DFT results

DD-r2SCANH with spin-orbit coupling gives Zn2TeS [Cm] a difference between the lowest direct and fundamental band gaps (E_dir − E_g) in DD-r2SCANH of 0.00 eV.

r2SCAN+rVV10 gives CoPr5Sb2 [Pnma] an atomic volume of 30 Å3/atom.

r2SCAN+rVV10 gives a (310)-oriented surface of beta-Mn-type Al2Mo3C a work function φ of 4.4 eV.

r2SCAN meta-GGA gives ThGe2 [Cmcm] an E_f of -0.7 eV/atom.